DFT results

## amorphous phase of InGaZnO4 (3 K/ps quench), O atom (bonded to 1 In, 1 Ga and 1 Zn; 2.44 Å from the defect) at an O vacancy holding one H (charge -1; as H on metal; the missing O was bonded to 1 In, 1 Ga and 2 Zn; nearest metals Zn at 1.3 Å, Ga at 1.9 Å, Zn at 1.9 Å, In at 2.6 Å and Ga at 3.2 Å)
LAK on r2SCAN geometries results
remark: such values missed their lab check; a learned potential made the glass; it may ionize in a larger cell; metals trap two of the electrons, and in HSE06 such forms are almost never as stable as charge +1
¹⁷O quadrupolar coupling constant C_Q: 3.86 MHz

## amorphous 1:4:1 indium-gallium-zinc oxide, O atom (bonded to 1 In and 3 Ga; to 1 In and 2 Ga without the defect; 2.65 Å from the defect) at an O vacancy holding two H (charge 0; as two H on metals; the missing O was bonded to 2 Ga and 1 Zn; nearest metals Ga at 1.8 Å, Ga at 2.4 Å, Zn at 2.6 Å, Ga at 3.0 Å and Ga at 3.6 Å)
LAK on r2SCAN geometries results
remark: such values missed their lab check; a learned potential made the glass; includes a lasting rearrangement of the glass
¹⁷O quadrupolar coupling constant C_Q: -1.66 MHz

## a-In-Zn-O (cation ratio In:Zn = 1:1), O atom (bonded to 4 In; 3.73 Å from the defect) at interstitial H (charge -1; as a hydroxyl; nearest metals Zn at 2.6 Å, Zn at 2.6 Å, In at 2.7 Å, In at 2.7 Å and Zn at 3.0 Å)
LAK on r2SCAN geometries results
remark: such values missed their lab check; a learned potential made the glass; it may ionize in a larger cell; metals trap two of the electrons, and in HSE06 such forms are almost never as stable as charge +1; includes a lasting rearrangement of the glass
¹⁷O quadrupolar coupling constant C_Q: 0.98 MHz

## a-In-Ga-O (cation ratio In:Ga = 2:1), O atom (bonded to 3 Ga at 1.83 to 1.93 Å), defect-free, quenched sample 3
LAK on r2SCAN geometries results
remark: such values missed their lab check; a learned potential made the glass
¹⁷O quadrupolar coupling constant C_Q: 6.52 MHz

## amorphous 1:1:2 indium-gallium-zinc oxide, O atom (bonded to 2 In and 2 Zn; 3.64 Å from the defect) at interstitial H (charge +1; as a hydroxyl; nearest metals Zn at 2.4 Å, Zn at 2.6 Å, Zn at 2.8 Å, Ga at 2.9 Å and In at 3.0 Å)
r2SCAN results
remark: such values missed their lab check; a learned potential made the glass; includes a lasting rearrangement of the glass
¹⁷O quadrupolar coupling constant C_Q: 2.56 MHz
EFG asymmetry parameter η: 0.40

## amorphous 3:1:1 indium-gallium-zinc oxide, O atom (bonded to 2 In and 1 Ga; 3.93 Å from the defect) at interstitial H (charge -1; as a hydroxyl; nearest metals Zn at 2.3 Å, In at 2.5 Å, Zn at 2.5 Å, In at 2.7 Å and In at 3.0 Å)
HSE06 on r2SCAN geometries results
remark: such values missed their lab check; a learned potential made the glass; metals trap two of the electrons, and in HSE06 such forms are almost never as stable as charge +1
¹⁷O quadrupolar coupling constant C_Q: -4.02 MHz

## amorphous In-Zn oxide (In:Zn = 1:5), O atom (bonded to 4 Zn; 3.04 Å from the defect) at an O vacancy holding one H (charge +1; as H on metal; the missing O was bonded to 2 In and 2 Zn; nearest metals Zn at 2.0 Å, Zn at 2.0 Å, In at 2.2 Å, In at 2.9 Å and Zn at 3.2 Å)
LAK on r2SCAN geometries results
remark: such values missed their lab check; a learned potential made the glass; the sign means little, as η is near 1
¹⁷O quadrupolar coupling constant C_Q: -1.34 MHz

## a-In-Zn-O (cation ratio In:Zn = 1:2), O atom (bonded to 1 In and 3 Zn; 3.62 Å from the defect) at interstitial H (charge +1; as a hydroxyl; nearest metals Zn at 2.5 Å, Zn at 2.6 Å, Zn at 2.6 Å, Zn at 2.7 Å and Zn at 2.9 Å)
HSE06 on r2SCAN geometries results
remark: such values missed their lab check; a learned potential made the glass
¹⁷O quadrupolar coupling constant C_Q: -2.12 MHz

## non-crystalline In2O3, O atom (bonded to 3 In; 2.69 Å from the defect) at an O vacancy holding one H (charge +1; as H on metal; the missing O was bonded to 4 In; nearest metals In at 2.2 Å, In at 2.3 Å, In at 2.3 Å, In at 2.6 Å and In at 3.9 Å)
HSE06 on r2SCAN geometries results
remark: such values missed their lab check; a learned potential made the glass
¹⁷O quadrupolar coupling constant C_Q: -2.72 MHz

## a-Ga-Zn-O (cation ratio Ga:Zn = 2:1), O atom (bonded to 2 Ga and 1 Zn at 1.80 to 2.00 Å), defect-free, quenched sample 3
LAK on r2SCAN geometries results
remark: such values missed their lab check; a learned potential made the glass
¹⁷O quadrupolar coupling constant C_Q: 5.60 MHz

## a-Ga-Zn-O (cation ratio Ga:Zn = 5:1), O atom (bonded to 2 Ga and 1 Zn at 1.82 to 2.07 Å), defect-free, quenched sample 8
r2SCAN with semicore states results
remark: such values missed their lab check; a learned potential made the glass; the sign means little, as η is near 1
¹⁷O quadrupolar coupling constant C_Q: 4.41 MHz

## amorphous 3:2:1 indium-gallium-zinc oxide, O atom (bonded to 1 In, 1 Ga and 2 Zn; 3.33 Å from the defect) at an O vacancy with one H 6.8 Å away (charge +1; as H on metal; the missing O was bonded to 2 In, 1 Ga and 1 Zn; the metals nearest to the vacant site are Zn at 1.9 Å, In at 1.9 Å, Ga at 2.3 Å, In at 2.5 Å and In at 3.4 Å)
LAK on r2SCAN geometries results
remark: such values missed their lab check; a learned potential made the glass; includes a lasting rearrangement of the glass
¹⁷O quadrupolar coupling constant C_Q: 1.90 MHz

## amorphous 1:2:1 indium-gallium-zinc oxide, O atom (bonded to 1 In and 2 Ga; 3.07 Å from the defect) at interstitial H (charge +1; as a hydroxyl; nearest metals Ga at 2.5 Å, Zn at 2.5 Å, Zn at 2.6 Å, In at 2.8 Å and Ga at 3.0 Å)
r2SCAN results
remark: such values missed their lab check; a learned potential made the glass
¹⁷O quadrupolar coupling constant C_Q: 6.88 MHz
EFG asymmetry parameter η: 0.04

## amorphous 10:1:1 indium-gallium-zinc oxide, O atom (bonded to 3 In and 1 Zn at 1.94 to 2.38 Å), defect-free, quenched sample 5
LAK on r2SCAN geometries results
remark: such values missed their lab check; a learned potential made the glass
¹⁷O quadrupolar coupling constant C_Q: -1.70 MHz

## a-Ga-Zn-O (cation ratio Ga:Zn = 1:5), O atom (bonded to 1 Ga and 3 Zn; 3.21 Å from the defect) at interstitial H (charge -1; as a hydroxyl; nearest metals Zn at 2.5 Å, Zn at 2.6 Å, Zn at 2.7 Å, Zn at 2.8 Å and Zn at 2.9 Å)
r2SCAN results
remark: such values missed their lab check; a learned potential made the glass; metals trap two of the electrons, and in HSE06 such forms are almost never as stable as charge +1; includes a lasting rearrangement of the glass
¹⁷O quadrupolar coupling constant C_Q: -2.04 MHz
EFG asymmetry parameter η: 0.49

## a-Ga-Zn-O (cation ratio Ga:Zn = 1:2), O atom (bonded to 4 Zn; 2.96 Å from the defect) at interstitial H (charge -1; as H on metal; nearest metals Zn at 1.6 Å, Zn at 1.8 Å, Ga at 3.2 Å, Ga at 3.4 Å and Zn at 3.5 Å)
LAK on r2SCAN geometries results
remark: such values missed their lab check; a learned potential made the glass; usually not the lowest form at this charge; includes a lasting rearrangement of the glass
¹⁷O quadrupolar coupling constant C_Q: -1.55 MHz

## a-In-Ga-O (cation ratio In:Ga = 1:5), O atom (bonded to 1 In and 2 Ga; 3.18 Å from the defect) at an O vacancy with one H 3.0 Å away (charge -1; as H on metal; the missing O was bonded to 3 Ga; the metals nearest to the vacant site are Ga at 1.4 Å, Ga at 1.7 Å, Ga at 2.2 Å, Ga at 3.5 Å and Ga at 3.5 Å)
HSE06 on r2SCAN geometries results
remark: such values missed their lab check; a learned potential made the glass; metals trap two of the electrons, and in HSE06 such forms are almost never as stable as charge +1; includes a lasting rearrangement of the glass; the sign means little, as η is near 1
¹⁷O quadrupolar coupling constant C_Q: 3.30 MHz

## a-In-Zn-O (cation ratio In:Zn = 2:1), O atom (bonded to 4 In; 3.50 Å from the defect) at interstitial H (charge -1; as H on metal; nearest metals Zn at 1.7 Å, In at 1.9 Å, Zn at 2.8 Å, Zn at 3.0 Å and Zn at 3.4 Å)
HSE06 on r2SCAN geometries results
remark: such values missed their lab check; a learned potential made the glass; usually not the lowest form at this charge; includes a lasting rearrangement of the glass
¹⁷O quadrupolar coupling constant C_Q: -2.73 MHz

## amorphous In-Ga-Zn oxide (In:Ga:Zn = 2:3:1), O atom (bonded to 2 In and 1 Ga; 3.51 Å from the defect) at interstitial H (charge -1; as a hydroxyl; nearest metals Ga at 2.5 Å, In at 2.6 Å, In at 2.7 Å, In at 3.0 Å and In at 3.2 Å)
HSE06 on r2SCAN geometries results
remark: such values missed their lab check; a learned potential made the glass; it may ionize in a larger cell; metals trap two of the electrons, and in HSE06 such forms are almost never as stable as charge +1
¹⁷O quadrupolar coupling constant C_Q: 5.62 MHz

## a-In-Zn-O (cation ratio In:Zn = 5:1), O atom (bonded to 4 In; 3.95 Å from the defect) at interstitial H (charge -1; as a hydroxyl; nearest metals In at 2.6 Å, In at 2.6 Å, In at 2.7 Å, Zn at 2.9 Å and In at 2.9 Å)
LAK on r2SCAN geometries results
remark: such values missed their lab check; a learned potential made the glass; it may ionize in a larger cell; metals trap two of the electrons, and in HSE06 such forms are almost never as stable as charge +1; includes a lasting rearrangement of the glass
¹⁷O quadrupolar coupling constant C_Q: 0.91 MHz

## a-In-Ga-O (cation ratio In:Ga = 3:1), O atom (bonded to 4 In; 3.25 Å from the defect) at two interstitial H from a split H2 (charge 0; as one H on metal and a hydroxyl; the metals nearest to either H are In at 1.9 Å, In at 2.4 Å, Ga at 2.4 Å, In at 2.5 Å and In at 2.9 Å)
r2SCAN results
remark: such values missed their lab check; a learned potential made the glass
¹⁷O quadrupolar coupling constant C_Q: 2.46 MHz
EFG asymmetry parameter η: 0.42

## a-In-Ga-O (cation ratio In:Ga = 1:1), O atom (bonded to 3 In at 2.13 to 2.16 Å), defect-free, quenched sample 5
LAK on r2SCAN geometries results
remark: such values missed their lab check; a learned potential made the glass
¹⁷O quadrupolar coupling constant C_Q: 2.39 MHz

## amorphous 5:1:6 indium-gallium-zinc oxide, O atom (bonded to 1 In and 3 Zn at 1.98 to 2.19 Å), defect-free, quenched sample 6
r2SCAN with semicore states results
remark: such values missed their lab check; a learned potential made the glass
¹⁷O quadrupolar coupling constant C_Q: 2.77 MHz

## amorphous 2:1:3 indium-gallium-zinc oxide, O atom (bonded to 2 Ga and 1 Zn; 3.23 Å from the defect) at an O vacancy (charge +2; the missing O was bonded to 2 In and 2 Zn; nearest metals Zn at 2.1 Å, In at 2.3 Å, In at 2.3 Å, Zn at 2.4 Å and Zn at 3.5 Å)
r2SCAN results
remark: such values missed their lab check; a learned potential made the glass; the sign means little, as η is near 1
¹⁷O quadrupolar coupling constant C_Q: -4.32 MHz
EFG asymmetry parameter η: 0.94